First-principles data

Compound; Space group; System; Functional; Remark; Result; observed
delta-Mg(BH₄)₂; -; -; DFT-r2SCAN; -; volume 8.6 Å³ per atom; -
FeRhO3; R3c; -; PBE+U; -; density 6.44 g/cm³; -
In(OH)₃; Cc; -; r²SCAN+rVV10; -; volume 8.6 Å³ per atom; -
alpha-PbO2-type SnO₂; -; -; DFT-PBE; -; magnetic moment 0.00 μB per atom; -
Na₄SiO₄; Cmcm; -; DFT-HSE06; -; theoretical band gap 4.80 eV; -
CoMnFeF₆; Cm; -; r²SCAN+U; -; energy above competing phases 40 meV/atom; -
Y₂Cu₂CdTe₅; R3m; -; DFT-PBE; -; formation energy -0.80 eV per atom; -
CuBr2; P21/c; -; r²SCAN+D4; -; magnetic moment 0.00 μB per atom; -
K₂BaGeS₄; Cmc2₁; -; DFT-PBE; -; volume 28.6 Å³ per atom; -
OsGa₂Al; P4₂/mnm; -; DFT-PBE; -; "density 8.14 g/cm³; energy above competing phases 65 meV/atom; cohesive energy 4.54 eV/atom"; -
LuAuGe; F4̄3m; compare: structure; LDA against the same structure; -; energy in LDA above the lower structure in its try's report 68 meV per atom; -
Li2BaPbF6; Fm-3m; -; DFT-HSE06; -; "theoretical least direct gap 6.64 eV; theoretical band gap with spin-orbit coupling 5.79 eV; density 6.40 g/cm³; energy above competing phases 40 meV/atom"; -
UNi₂Be₃; P6/mmm; -; DFT-r2SCAN; the magnetic order is undecided; magnetic moment 0.44 μB per atom; -
NaCl-type BaS; -; -; HSEsol; -; "theoretical least direct gap 3.08 eV; density 4.40 g/cm³; energy above competing phases -315 meV/atom"; smallest direct gap 3.94 eV (NaCl type, single crystal, 2 K, direct gap at X point), density 4.36 g/cm³
SnMo₂F₈; Cm; -; r²SCAN+U; -; magnetic moment 0.00 μB per atom; -
CaAcF₅; P4/mmm; -; DFT-r2SCAN; -; formation energy -4.39 eV per atom; -
Li5ON; R-3m; -; DFT-r2SCAN; -; magnetic moment 0.00 μB per atom; -
AgHS; P4₁; -; r²SCANh; -; volume 18.7 Å³ per atom; -
Li2Mn2(SO4)3; Fmm2; -; r²SCAN+U; -; magnetic moment 0.00 μB per atom; -
Mn₃Fe₂O₆; C2/m; -; r²SCAN+U+rVV10; -; magnetic moment 0.00 μB per atom; -
EuPdAl₂; Cmcm; -; DFT-r2SCAN; -; "density 6.16 g/cm³; energy above competing phases -9 meV/atom; cohesive energy 4.07 eV/atom; states at Fermi level 0.67 per eV per atom"; -
TlBa₂BiO₆; Fm3̄m; -; DFT-r2SCAN; -; "density 8.19 g/cm³; energy above competing phases 20 meV/atom; cohesive energy 4.39 eV/atom; states at Fermi level 0.10 per eV per atom"; -
Eu₂CuGaSn₂; P3m1; -; r²SCAN+rVV10; the magnetic order is undecided; "largest atomic moment 6.82 μB; magnetisation 1.11 T; size of the spin polarisation at Fermi level 60 %; lead of parallel spins over the best other order 1.4 meV per magnetic atom"; -
FeF₂; C2/m; -; DFT-r2SCAN; -; formation energy -2.33 eV per atom; FeF2 (rutile type, P42/mnm): formation enthalpy -705.8 kJ/mol, or -2.438 eV/atom (298 K)
Cr₃GeN; Pmc2₁; -; DFT-r2SCAN; -; "largest atomic moment 2.67 μB; magnetisation 0.00 T; size of the spin polarisation at Fermi level 0.0 %; lead of parallel spins over the best other order -155 meV per magnetic atom"; -
LiCa3TaN4; P-1; -; DFT-PBE; -; theoretical band gap 2.03 eV; -
BeMnO₃; R3̄c; -; DFT-PBE; -; formation energy -1.97 eV per atom; -
Na₂NiAlF₇; Imma; -; r²SCAN+U; -; "density 3.40 g/cm³; energy above competing phases 4 meV/atom"; -
TiVF₆; P2₁/c; -; r²SCAN+U; -; "largest atomic moment 1.56 μB; magnetisation 0.32 T; lead of parallel spins over the best other order 2 meV per magnetic atom"; -
Li₂PdCl₄; C2/m; -; DFT-HSE06; -; theoretical band gap 2.28 eV; -
Y₂Ni₂Sn; Immm; -; DFT-r2SCAN; -; "shear modulus 33.8 GPa; Young's modulus 91 GPa"; -
KLiLu₂O₄; Amm2; -; r²SCANh; -; theoretical band gap 4.66 eV; -